DFT results

* L21 TiCo<sub>2</sub>Al, Ni dopant on a Co site, 1 of 16 replaced: r²SCAN (remark: doubtful: it includes the strain energy of another functional's geometry) energy of substitution -0.16 eV
* In2SSe2 in C2/m, sheet, 1 layer: HSE06+D3(BJ) average electron effective mass 0.46 m_e
* Hf<sub>6</sub>InN in R-3, no. 148, (11-20)-oriented surface, film thickness 12.6 Å: HISS (remark: doubtful: it includes the strain energy of another functional's geometry) E<sub>surf</sub> 2.19 J/m²
* Fr<sub>2</sub>AgF<sub>6</sub> in Fm-3m, no. 225, Hg dopant on an Ag site, 1 of 4 replaced: r²SCAN lattice parameter a 9.256 Å, average bond length at the dopant site (6 nearest neighbors) 2.143 Å, ΔV<sub>atom</sub>/V<sub>atom</sub> 0.594 %
* Hf<sub>3</sub>NbCN<sub>2</sub> in I4mm, no. 107, (100)-oriented surface, film thickness 11.2 Å: HSE E<sub>vac</sub> − E<sub>F</sub> 2.97 eV
* Nb<sub>6</sub>Al<sub>7</sub> in R-3m, no. 166: GGA-PBEsol mean density of states in a window of roughly ±0.4 eV centred on E<sub>F</sub> 0.592 states/eV per atom
* Sc<sub>6</sub>PtTe<sub>2</sub> in P31m, no. 157, neutral interstitial N atom, 27 atoms/cell: r2SCAN+SOC mean density of states in a window of roughly ±0.4 eV centred on E<sub>F</sub> 0.860 states/eV per atom
* TiMoC in R3m, no. 160, B dopant on a C site (site 2 of 2), 1 of 8 replaced: r2SCAN+SOC energy of substitution 0.70 eV